Computed values

Calculations on polar orthorhombic (Pca21) HfO2 with Al on 6.25% of the cation sites, Sc on 6.25% of the cation sites and compensating vacancies on 3.12% of the O sites (stress-free, one quasi-random Hf28Al2Sc2O62 cell, uniform polarization reversal through the tetragonal structure) with LDA (remark: the same calculation in r2SCAN+rVV10 missed its lab check; the tetragonal structure is distorted; real films switch at far lower fields) yield a forward intrinsic coercive field (maximum-slope estimate from the switching path) of 9.6 MV/cm and an E_c (intrinsic, max. path slope, backward) of 33.3 MV/cm.

With LDA, we obtain for wurtzite GaN with Y on 50% of the cation sites (stress-free, one quasi-random Ga24Y24N48 cell, uniform polarization reversal through the layered hexagonal structure) (remark: the same calculation in r2SCAN+rVV10 missed its lab check; real films switch at far lower fields) a forward intrinsic coercive field (maximum-slope estimate from the switching path) of 13.4 MV/cm and an E_c (intrinsic, max. path slope, backward) of 13.5 MV/cm.

Calculations on polar orthorhombic (Pca21) ZrO2 with Sc on 6.25% of the cation sites and compensating vacancies on 1.56% of the O sites ((001) film at -1% biaxial strain, one quasi-random Zr30Sc2O63 cell, uniform polarization reversal with the polar and spacer layers swapping roles) with r2SCAN+rVV10 (remark: this method missed its lab check; real films switch at far lower fields) yield a forward intrinsic coercive field (maximum-slope estimate from the switching path) of 8.3 MV/cm and an E_c (intrinsic, max. path slope, backward) of 7.1 MV/cm.

With r2SCAN+rVV10, we obtain for polar orthorhombic (Pca21) ZrO2 with Al on 6.25% of the cation sites and F on 3.12% of the anion sites (stress-free, one quasi-random Zr30Al2O62F2 cell, uniform polarization reversal with oxygen crossing the cation planes, through Pbcm) (remark: this method missed its lab check; real films switch at far lower fields) a forward intrinsic coercive field (maximum-slope estimate from the switching path) of 13.2 MV/cm and an E_c (intrinsic, max. path slope, backward) of 11.2 MV/cm.

With LDA, we obtain for polar orthorhombic (Pca21) Hf0.5Zr0.5O2 with Mg on 3.12% of the cation sites and compensating vacancies on 1.56% of the O sites ((111) film at -2% biaxial strain, one quasi-random Zr16Hf15MgO63 cell, uniform polarization reversal with the polar and spacer layers swapping roles) (remark: the same calculation in r2SCAN+rVV10 missed its lab check; real films switch at far lower fields) a forward intrinsic coercive field (maximum-slope estimate from the switching path) of 9.0 MV/cm and an E_c (intrinsic, max. path slope, backward) of 6.1 MV/cm.

Calculations on gadolinium-doped wurtzite AlN (33.3% of cation sites) ((0001) film at -1% biaxial strain, one quasi-random Al32Gd16N48 cell, uniform polarization reversal through the layered hexagonal structure) with r²SCAN (remark: the same calculation in r2SCAN+rVV10 missed its lab check; real films switch at far lower fields) yield a forward intrinsic coercive field (maximum-slope estimate from the switching path) of 37.5 MV/cm and an E_c (intrinsic, max. path slope, backward) of 37.7 MV/cm.

Calculations on wurtzite Al0.67Sc0.33N with Be on 4.17% of the cation sites and O on 4.17% of the anion sites (stress-free, one quasi-random Al30Sc16Be2N46O2 cell, uniform polarization reversal through the layered hexagonal structure) with r2SCAN+rVV10 (remark: this method missed its lab check; real films switch at far lower fields) yield a forward intrinsic coercive field (maximum-slope estimate from the switching path) of 12.0 MV/cm and an E_c (intrinsic, max. path slope, backward) of 13.1 MV/cm.

With PBEsol, we obtain for polar orthorhombic (Pca21) ZrO2 with Cd on 6.25% of the cation sites and compensating vacancies on 3.12% of the O sites (stress-free, one quasi-random Zr30Cd2O62 cell, uniform polarization reversal with the polar and spacer layers swapping roles) (remark: the same calculation in r2SCAN+rVV10 missed its lab check; real films switch at far lower fields) a forward intrinsic coercive field (maximum-slope estimate from the switching path) of 8.2 MV/cm and an E_c (intrinsic, max. path slope, backward) of 3.4 MV/cm.